A C atom (bonded to 2 H, N and C; one of 6 alike) of intact adsorbed Ta(NtBu)(NEt2)3 on amorphous Al2O3 with 7.2 OH per nm² (coverage 0.45 per nm²) was studied in PBEsol ΔSCF on r²SCAN+rVV10 geometries (remark: its lab check passed, but had no case like this; one small patch, and a learned potential made the glass; the surface is metastable, as it has a lower form; at best metastable, as a reacted form is lower), where its C 1s BE (vs. E_vac of the adsorbate-free surface, one-point calibration to experiment) equals 289.96 eV.
Within RPBE ΔSCF on r²SCAN+rVV10 geometries, a C atom (in C2H5; bonded to 2 H and C, and to Al of the surface; one of 2 alike) of the adsorbed product of the step ZnEt* → Zn* + Et* (earlier: ZnEt2 dissociates at its bond to Et) on bare Al(111) (coverage 0.91 per nm²) (remark: its lab check passed, but had no case like this; the product may have lower forms) is found to have a C 1s core-level binding energy (CLBE, Fermi-level reference, aligned to one measured peak) of 283.30 eV.
A C atom (bonded to H, 2 C and Hf; one of 5 alike) of intact adsorbed HfCp(NMe2)3 on bare InP(110) (coverage 0.68 per nm²) was studied in HSE06 ΔSCF on r²SCAN+rVV10 geometries (remark: its lab check passed, but had no case like this), where its C 1s BE (vs. E_vac of the adsorbate-free surface, one-point calibration to experiment) equals 290.18 eV.
A C atom (in C3H9Si; bonded to 3 H and Si, and to Ta of the surface; one of 2 alike) of reacted SiMe3Cl (split into C3H9Si (on Ta) and Cl (on Ta)) on bare Ta(110) (coverage 0.81 per nm²) was studied in r²SCAN ΔSCF on r²SCAN+rVV10 geometries (remark: its lab check passed, but had no case like this; other products may be lower), where its C 1s core-level binding energy (CLBE, Fermi-level reference, aligned to one measured peak) equals 283.91 eV.
Within RPBE ΔSCF on r²SCAN+rVV10 geometries, a C atom (bonded to H and 2 C, and to 3 Mo of the surface) of intact adsorbed MgCp2 on pristine molybdenum (110) substrate (coverage = 0.89/nm2) (remark: its lab check passed, but had no case like this; partly dissociated, with a bond stretched by over 18%) is found to have a C 1s core-level binding energy (CLBE, Fermi-level reference, aligned to one measured peak) of 284.96 eV.
A surface C atom (bonded to 3 C, and to O of the adsorbate; level with the adsorbate-free surface's top heavy atom) beside reacted atomic O (turned into OH (with H from the slab, on C)) on diamond(100)-(2×1), with one H on each dimer atom (coverage 0.99 per nm²) was studied in HSE06 ΔSCF on r²SCAN+rVV10 geometries (remark: other products may be lower), where its C 1s BE (vs. E_vac of the adsorbate-free surface, one-point calibration to experiment) equals 289.97 eV and its C 1s binding energy shift relative to the substrate peak equals 1.64 eV.
A C atom (bonded to 2 H, C and Zn; C-C 1.53 Å, C-Zn 1.92 Å) of intact adsorbed ZnEt2 on HfO2(-111) (monoclinic, fluorinated, F coverage 18.3 nm⁻²) (coverage = 0.76/nm2) was studied in PBEsol ΔSCF on r²SCAN+rVV10 geometries (remark: its lab check passed, but had no case like this; the surface is metastable, as it has a lower form; a bond of the surface opens), where its C 1s BE (vs. E_vac of the adsorbate-free surface, one-point calibration to experiment) equals 289.19 eV.
A C atom (bonded to N and 3 C; C-N 1.48 Å, C-C 1.54 to 1.57 Å) of intact adsorbed W(NtBu)2(NMe2)2 on clean β-Si3N4(0001) surface (coverage = 0.67/nm2) was studied in PBEsol ΔSCF on r²SCAN+rVV10 geometries (remark: its lab check passed, but had no case like this; the surface is metastable, as it has a lower form; partly dissociated, with a bond stretched by over 18%), where its C 1s BE (vs. E_vac of the adsorbate-free surface, one-point calibration to experiment) equals 292.54 eV.
A C atom (in C11H10Co2O5; bonded to O and Co; C-O 1.14 Å, C-Co 1.72 Å) of the adsorbed product of the step CCTBA → CO* + C11H10Co2O5* (CCTBA dissociates at its Co-C bond) on bare Pt(111) (coverage 0.94 per nm²) was studied in PBEsol ΔSCF on r²SCAN+rVV10 geometries (remark: its lab check passed, but had no case like this; the program warned about the relaxation's electronic state; the product may have lower forms), where its C 1s core-level binding energy (CLBE, Fermi-level reference, aligned to one measured peak) equals 286.18 eV.
A C atom (in C3H9Si; bonded to 3 H and Si; one of 3 alike) of the adsorbed product of the step SiHMe3 → SiMe3* + H* on pristine cobalt (0001) substrate (coverage = 1.19/nm2) was studied in PBEsol ΔSCF on r²SCAN+rVV10 geometries (remark: its lab check passed, but had no case like this; the product may have lower forms), where its C 1s core-level binding energy (CLBE, Fermi-level reference, aligned to one measured peak) equals 283.42 eV.
Within r²SCAN ΔSCF on r²SCAN+rVV10 geometries, a C atom (in C4H12NSi; bonded to 2 H, N and C; one of 2 alike) of the adsorbed product of the step Si-H* + SiH2(NEt2)2 → Si-SiH2(NEt2)* + HNEt2 on (100)-oriented Si0.5Ge0.5 in the 2×1 dimer reconstruction with one chemisorbed H at every dimer atom (coverage = 0.82/nm2) (remark: its lab check passed, but had no case like this; one random arrangement of the alloy; the product may have lower forms) is found to have a C 1s BE (vs. E_vac of the adsorbate-free surface, one-point calibration to experiment) of 290.50 eV.
Within PBEsol ΔSCF on r²SCAN+rVV10 geometries, a C atom (in C4H10AlO; bonded to 3 H and C; one of 2 alike) of the adsorbed product of the step N-H* + AlMe2(OiPr) → N-AlMe(OiPr)* + CH4 on α-cristobalite SiO2(101) with a surface NH2 density of 4.9 nm⁻² (coverage = 0.61/nm2) (remark: its lab check passed, but had no case like this; one of several forms of this termination; the surface is metastable, as it has a lower form; the product may have lower forms) is found to have a C 1s BE (vs. E_vac of the adsorbate-free surface, one-point calibration to experiment) of 288.64 eV.
A C atom (bonded to H, N and C; one of 2 alike) of intact adsorbed pyridine on fluorinated w-ZnO(10-10), 11.9 F nm⁻² (coverage = 0.75/nm2) was studied in r²SCAN ΔSCF on r²SCAN+rVV10 geometries (remark: its lab check passed, but had no case like this; the surface is metastable, as it has a lower form; a bond of the surface opens), where its C 1s BE (vs. E_vac of the adsorbate-free surface, one-point calibration to experiment) equals 292.48 eV.
A C atom (in C8H13Pt; bonded to 3 H and Pt; one of 2 alike) of reacted Pt(MeCp)Me3 (split into C8H13Pt (on Ge) and CH3 (on Ge)) on bare Ge(100), with buckled dimers (p(2×2)) (coverage 0.78 per nm²) was studied in HSE06 ΔSCF on r²SCAN+rVV10 geometries (remark: its lab check passed, but had no case like this; other products may be lower), where its C 1s BE (vs. E_vac of the adsorbate-free surface, one-point calibration to experiment) equals 288.66 eV.
Within RPBE ΔSCF on r²SCAN+rVV10 geometries, a C atom (bonded to H and 2 C, and to Cu of the surface) of intact adsorbed hexafluoroacetylacetone (enol) on bare Cu(100) (coverage 0.99 per nm²) (remark: its lab check passed, but had no case like this) is found to have a C 1s core-level binding energy (CLBE, Fermi-level reference, aligned to one measured peak) of 284.32 eV.
A C atom (bonded to O and Co; one of 2 alike) of intact adsorbed dicobalt hexacarbonyl tert-butylacetylene on clean C54-TiSi2(001) (coverage = 0.64/nm2) was studied in r²SCAN ΔSCF on r²SCAN+rVV10 geometries (remark: its lab check passed, but had no case like this; the thin slab distorts; the surface is metastable, as it has a lower form; partly dissociated, with a bond stretched by over 18%), where its C 1s core-level binding energy (CLBE, Fermi-level reference, aligned to one measured peak) equals 286.17 eV.